Calculations on the gas-phase reaction Nb(OEt)5 + H2O → Nb(OH)(OEt)4 + EtOH with transition-state theory on ωB97M(2)//PBE0-D3(BJ) (remark: not checked against measurements; the saddle lies below the separated products; the reactants first form a complex; the barrier from the reactants' complex may be much higher) yield a log10 of the rate per molecule in s⁻¹ under 100 Pa of the co-reactant (200 °C) of 3.1, a log10 of the rate per molecule in s⁻¹ under 100 Pa of the co-reactant (300 °C) of 2.9 and a log10 of the rate per molecule in s⁻¹ under 100 Pa of the co-reactant (400 °C) of 2.7.
Calculations on cubic TiN in Fm-3m, No. 225 (under [110] uniaxial tensile stress) with PBEsol (remark: not checked against measurements; in r2SCAN an instability sets in before the peak) yield an engineering tensile strain at the peak stress of 35 %.
With HSE06 ΔSCF on r²SCAN+rVV10 geometries, we obtain for a Si atom (bonded to O and 3 C) of intact adsorbed SiMe3(OMe) on SiO2 (amorphous, dried, strained and exposed Si, free OH: 1.4/nm²) (surface coverage 0.69 nm⁻²) (remark: not checked against measurements; one small patch, and a learned potential made the glass; the surface is metastable, as it has a lower form) a core-level Si 2p3/2 binding-energy shift (relative to Si bonded to O and 3 C in gaseous SiMe3(OMe)) of 1.54 eV.
Calculations on H solute at the (11-22)[1-100] STGB in hcp Ru (interstitial site, solute coverage 4.23 atoms/nm²) with r2SCAN yield a shortest H-Ru distance of 1.90 Å, a Bader charge of the H solute of -0.19 e and an expansion normal to the boundary, relative to the clean one of 0.05 Å.
With LAK + defect scattering theory, we obtain for off-center Cl_Ti in orthorhombic Al2Ti in Cmmm, No. 65 (cell chosen so that a < b) (remark: not checked against measurements) a residual resistivity in the dilute limit (averaged over directions) of 56.8 μΩ cm per at.%.
With r2SCAN, we obtain for Hf0.5Zr0.5O2 in the tetragonal P42/nmc phase (lattice-matched to the polar phase's (101) plane under +3% biaxial strain, own minimum-energy orientation, cation disorder from a single Hf16Zr16O64 SQS) (remark: the same calculation in r2SCAN+rVV10 missed its lab check; the tetragonal cell is distorted, and is tetragonal only on average) a mean static permittivity (at fixed strain) of 25.9, a static permittivity normal to the film (at fixed strain, with its fourfold axis at about 45° to the film's normal) of 24.1, a lowest principal static permittivity (at fixed strain) of 18.6, a middle principal static permittivity (at fixed strain) of 29.0 and a highest principal static permittivity (at fixed strain) of 30.1.
With PBEsol, we obtain for L12 Zr3Al (remark: not checked against measurements) a ballistic conductance per area (across the (001) plane) of 0.525 ×10¹⁵ S/m², a ballistic conductance per area (across the (110) plane) of 0.525 ×10¹⁵ S/m², a ballistic conductance per area (across the (111) plane) of 0.505 ×10¹⁵ S/m² and a ballistic conductance per area (mean over all planes) of 0.523 ×10¹⁵ S/m².
With PBEsol, we obtain for anatase TiO2 with 3 Ga_Ti + 1 Ga_i per 12 f.u. (most favorable arrangement found, P1 symmetry, no external stress, a ≤ b in the ideal anatase frame) (remark: not checked against measurements; includes local shifts around the defects) a mean polar displacement of Ti along a of 0.005 Å, a mean polar displacement of Ti along b of 0.014 Å, a mean polar displacement of Ti along c of 0.024 Å and an ionic polarization from formal charges of 10.0 μC/cm².
Calculations on the reaction cyclo[CH2CH2CH2CHCHCH]* → chd* + H* on Si-terminated tetragonal MoSi2(112) (chd: 1,3-cyclohexadiene) with rev-vdW-DF2 (remark: not checked against measurements) yield a reaction energy (each species adsorbed separately) of -0.27 eV.
Calculations on the reaction Ga* + 3 F* + 3 HCl(g) → Ga vacancy + GaCl3(g) + 3 HF(g) at a top Ga atom (originally bonded to 5 F) on GaF3(01-12) at its fivefold site (2.01 nm² cell) with rev-vdW-DF2//r²SCAN+rVV10 (remark: r2SCAN+rVV10 missed its lab check on which materials etch) yield an overall reaction energy per atom removed of 2.62 eV.
Calculations on H interstitial in amorphous In-Ga-O (In:Ga = 3:1) (sample #2 (180 atoms), Fermi level at the CBM, relative to ½H2) with HISS (remark: a learned potential made the glass; not checked against measurements) yield a formation energy at the most stable site (charge +1) of -1.04 eV, a formation energy at the most stable site (charge -1, counting only the hydride at -1) of 0.40 eV and a formation energy at the most stable site (charge -1, as a hydroxyl beside two trapped electrons) of -0.09 eV.
With transition-state theory on ωB97M-V//r²SCAN+rVV10, we obtain for the reaction N-H* + Hf(NO3)4 → N-Hf(NO3)3* + HNO3 at a full inhibitor layer of acetic acid (bound by AcOH + NH2* → C2H3O2* + NH3; 4.3 per nm²), less one molecule per cell, on amorphous Si3N4 with 4.3 NH2 and 4.3 NH per nm² (1.16 nm² cell, gas at 10 Pa) (remark: not checked against measurements; its edge-sharing tetrahedra may be unusually reactive; one patch of a glass that a learned potential made; the slab has a lower form; with estimated vibrations) a Arrhenius activation energy of the reaction from the adsorbed state (250 °C) of 1.43 eV, a log10 of the rate constant of the reaction from the adsorbed state in s⁻¹ (250 °C) of -0.7, a log10 of the reverse rate constant in s⁻¹ (250 °C) of 5.0, a Arrhenius activation energy of desorption of the gaseous product (250 °C) of 0.57 eV, a log10 of the rate constant of desorption of the gaseous product in s⁻¹ (250 °C) of 11.4 and a log10 of the reaction probability per collision (250 °C) of -5.8.
Calculations on an O atom (bonded to 1 In, 1 Ga and 1 Zn; 2.33 Å from the defect) at an O vacancy holding one H (charge +1; as H on metal; the missing O was bonded to 1 Ga and 3 Zn; nearest metals Ga at 1.8 Å, Zn at 2.1 Å, Zn at 2.3 Å, Zn at 2.8 Å and Zn at 2.9 Å) in a-InGaZnO4 obtained at a quenching rate of 270 K ps⁻¹ with r2SCAN (remark: not checked against measurements; a learned potential made the glass; without the cell's charged background, about 0.2 eV higher per unit of positive charge; with the core hole its sign may differ) yield an initial-state O 1s binding-energy shift (relative to its element's mean in the defect-free film) of -0.31 eV and an initial-state O 1s binding-energy shift (relative to the same atom without the defect) of 0.32 eV.
With r²SCAN+rVV10, we obtain for wurtzite Al0.83Sc0.17N doped with 8.33% In on the cation sites (0 GPa, Al36Sc8In4N48 quasirandom supercell, single configuration) (remark: this method missed its lab check) an electromechanical coupling kt² of 10.8 %.
With HSE06 ΔSCF, we obtain for a Si atom (bonded to 3 O at 1.63 to 1.66 Å and 1 Si at 2.42 Å; 0.0 Å from the defect's centre; at the interface) at a Si dangling bond (backed by two O and one Si) (charge +1; at the interface) in a stack of model 2 of the SiO2/Si(001) interface (remark: atoms' shifts narrowly missed their lab check; one small model of the interface; the defect has rebonded away from its first site; the frozen core made Si's shifts 12% too large in test molecules) a core-level Si 2p binding-energy shift (relative to the same atom without the defect) of 1.03 eV.
Calculations on the reaction SiMe3(NMe2) → SiMe3* + NMe2* (SiMe3(NMe2) = (dimethylamino)trimethylsilane) on amorphous HfO2 surface with 6.7 F atoms per nm² (1.19 nm² of surface per supercell) with r²SCAN+rVV10 (remark: one patch of a glass that a learned potential made; the slab has a lower form) yield a Si-F distance at the transition state (a bond that the reaction forms) of 1.95 Å, a N-Hf distance at the transition state (a bond that the reaction forms) of 2.33 Å, a Si-N distance at the transition state (a bond that the reaction breaks) of 2.01 Å and a lower bound on the transition state's imaginary frequency of 66 cm-1.
Calculations on the reaction Zn(HCOO)2* + 2 H* (on O) → Zn vacancy holding 2 H + Zn(HCOO)2(g) at a top Zn atom (originally bonded to 3 O) on bare (10-10) face of hexagonal wurtzite ZnO (periodic surface cell, 1.34 nm² in area) with ωB97M-V//r²SCAN+rVV10 (remark: not checked against measurements; a state may be metastable) yield a desorption energy of the etch product of 3.77 eV.
With PBE0-D4//rev-vdW-DF2, we obtain for solid Ti(C10H18P3)2 (C10H18P3 has SMILES CC(C)(C)c1p[p-]c(C(C)(C)C)p1) (molecular crystal, space group C2221, 2 formula units per primitive cell, an ordered model of a disordered crystal) (remark: the same calculation in rev-vdW-DF2 missed its lab check on differences between like compounds) a static sublimation energy (no vibrations) of 132.1 kJ/mol, a sublimation enthalpy at 298 K (estimated as the static energy minus 2RT) of 127.1 kJ/mol and a D4 dispersion part of the static sublimation energy of 160.2 kJ/mol.
With transition-state theory on ωB97M-V//PBE0-D3(BJ) with Lindemann falloff, we obtain for the gas-phase reaction Rh(EtCp)(cod) → Rh(CH3)(cod) + cyclo[C(CH2)CHCHCHCH] (cod: 1,5-cyclooctadiene) (remark: this method missed its lab check on main-group rates; the saddle lies below the separated products; a bond opens before this saddle, over an unknown barrier) a log10 of an upper bound on the rate constant in s⁻¹ (300 °C, in 100 Pa of N2) of -12.4.
With r2SCAN, we obtain for the 108 O atoms in In2O3 with an amorphous structure (sample 4, generated by quenching, no defect introduced) (remark: not checked against measurements; a learned potential made the glass) a mean initial-state O 1s binding-energy shift (of the 32 bonded to 3 In, relative to the mean of all) of -0.27 eV and a mean initial-state O 1s binding-energy shift (of the 75 bonded to 4 In, relative to the mean of all) of 0.11 eV.
With rev-vdW-DF2, we obtain for P in place of one Rh atom 5.2 Å below the Rh(110) surface a height of P above the clean surface's top atoms of -5.02 Å, a displacement of P from the lattice site of 0.21 Å, a distance from P to the nearest Rh of 2.44 Å, a Bader charge of P of 0.03 e and a largest displacement of a host atom of 0.04 Å.
Calculations on WCl5 adsorbed on bare RuAl(110) (coverage 1.00 per nm², intact) with vdW-DF2 (remark: at best metastable, as a reacted form is lower in r2SCAN+rVV10) yield a shortest bond from adsorbate W to surface Al of 2.66 Å.
With ωB97M-V//ωB97X-D3(BJ), we obtain for the CO⁺ + Ru(CO)(PF3) + 2e⁻ fragmentation channel of gas-phase Ru(CO)2(PF3) under electron impact (remark: not checked against measurements; a ground state's spin is unsure) a thermochemical threshold energy at 0 K of 15.77 eV.
Calculations on gaseous IrI (name: iridium monoiodide) with ωB97M-V without VV10//ωB97X-D3(BJ) yield a dipole moment of 2.97 D.
Calculations on the reaction Si-CH3 + NH3 → Si-NH2 + CH4 of one molecule with one Si-CH3 bond in amorphous hydrogenated silicon carbonitride (a-SiCN:H) containing 39 at.% hydrogen (Si36N22C28H54 model) (single typical site: bond length 1.87 Å, Si under attack with 2 N and 2 C neighbors, departing C with 3 H and 1 Si neighbors and angles to the bond of 110°, 111° and 113°) with transition-state theory on r²SCAN+rVV10 (remark: not checked against measurements; the glass is a bond-switching model; no tunnelling or back reaction) yield a log10 of the prefactor in s⁻¹ (including the zero-point term, 900 °C) of 13.5.
Calculations on one impact of a neutral 6.8 eV Xe atom on bare Pt(111) (incident at 45° from the normal, on a line that passes 1.37 Å from Pt at the top and 0.74 Å from Pt at the top, slab at 0 K, depths below the host's highest atom, negative above it) with r²SCAN molecular dynamics (remark: one trajectory, not a mean) yield a gain in potential energy (at 1.3 fs) of -0.06 eV, a gain in potential energy (at 24 fs) of -0.10 eV, a gain in potential energy (at 44.4 fs) of -0.11 eV, a gain in potential energy (at 64.9 fs) of -0.01 eV, a gain in potential energy (at 85.6 fs) of 0.37 eV and a gain in potential energy (at 107.9 fs) of 2.23 eV.
Calculations on an O atom (bonded to 2 In and 1 Zn; 3.05 Å from the defect) at interstitial H (charge +1; as a hydroxyl; nearest metals Zn at 2.6 Å, In at 2.6 Å, In at 2.6 Å, Zn at 3.0 Å and Ga at 3.0 Å) in amorphous phase of In-Ga-Zn-O with 2:1:1 cation stoichiometry with r2SCAN (remark: such values missed their lab check; a learned potential made the glass) yield a quadrupole coupling C_Q of ¹⁷O of 5.47 MHz and a field-gradient asymmetry η of 0.74.
Calculations on O vacancy in the vicinity of the a-InGaZnO4/a-SiO2 interface (model no. 2) (4.4 Å deep in the a-InGaZnO4 layer measured from interface 2, bonded to 1 Ga, 1 In and 1 Zn) with HSE06 (remark: one site in one model; a metastable level; the glass itself may hold the carrier; a nearby site is lower; a lower state of another sort isn't counted; this method missed its lab check; includes rebonding) yield a vertical level above valence band of amorphous InGaZnO4 (charge +1 to 0) of 3.22 eV, a relaxation energy after the vertical transition (charge +1 to 0) of 0.90 eV, a vertical level above valence band of amorphous InGaZnO4 (charge 0 to +1) of 0.86 eV, a relaxation energy after the vertical transition (charge 0 to +1) of 1.46 eV and a mass-weighted displacement ΔQ between the charge states (+1/0) of 9.5 amu^½ Å.
With optB88-vdW//rev-vdW-DF2, we obtain for loss of one H atom from adsorbed NH2 to the surface, forming NH* and H*, on Al-terminated CuAl2(001) (θ phase) (remark: not checked against measurements) a reaction energy (each species adsorbed separately) of -0.30 eV.
Calculations on a nearest-neighbor C_Si–Zn_Si pair in c-Si (charge -2, C3v symmetry, local vibrational mode: the only one, 2-fold degenerate) with r2SCAN yield a harmonic wavenumber of 683 cm-1, a harmonic wavenumber (64-site cell, one k-point) of 675 cm-1 and a harmonic wavenumber (¹³C in place of ¹²C at the defect's C) of 662 cm-1.
With r²SCAN+rVV10, we obtain for individual Co atom on a free-standing 1H-WSe2 monolayer in which O occupies one Se site of the upper Se plane (adsorption from the upper side, 81 sheet atoms per supercell) a highest filled level relative to the vacuum (on the atom's side) of -4.13 eV and a lowest empty level relative to the vacuum (on the atom's side) of -3.75 eV.
Calculations on one Ar atom in hydrogenated amorphous silicon carbide (SiC:H) with 42% H (modelled as Si40C44H60) (at one cell's lowest site, centred 2.26 Å from the nearest atom of the undisturbed glass, closest contact Ar to H 2.44 Å, at rest) with r²SCAN+rVV10 (remark: the glass is a bond-switching model) yield a Bader charge of Ar of -0.02 e, a largest displacement of an atom of the glass of 0.19 Å and a strain energy of the glass of 0.06 eV.